DFT results

DFT (r2SCAN) run on Nb2Mo (space group No. 139), (100) face, film thickness 8.0 Å finished: density of states within about 0.2 eV of the Fermi level = 0.939 states/eV per atom
rev-vdW-DF2 run on YNiGa (space group Pnma), (010) surface, 4.2 Å film finished: density of states within about 0.2 eV of the Fermi level = 0.877 states/eV per atom
r2SCAN+D3(BJ) run on Hf2Zr2VSe10 (space group No. 12), isolated sheet, 2-layer finished: density of states within about 0.2 eV of the Fermi level = 0.192 states/eV per atom, spin polarisation near the Fermi level = 59.66 %, largest spin moment on one atom = 1.353 μB
DFT-PBEsol run on VCr, (010) film, about 10 Å thick ({110} on the underlying cubic axes), with W for the outermost Cr finished: density of states within about 0.2 eV of the Fermi level = 0.795 states/eV per atom
HSE12 run on Ti6CN2O3 (space group No. 12), (100) face, film thickness 6.4 Å finished: density of states within about 0.2 eV of the Fermi level = 0.296 states/eV per atom
hybrid DFT (HSE06) run on ZrIn2, (001)-oriented film, thickness ≈ 14 Å, Al substituted for the outermost In finished: density of states within about 0.2 eV of the Fermi level = 0.296 states/eV per atom
DFT-PBEsol run on WAl (space group Fd-3m), (111) surface, 10.8 Å film finished: density of states within about 0.2 eV of the Fermi level = 0.523 states/eV per atom
DFT-PBEsol run on Zr4TaC4 (space group No. 87), (100) face, film thickness 10.9 Å finished: density of states within about 0.2 eV of the Fermi level = 0.482 states/eV per atom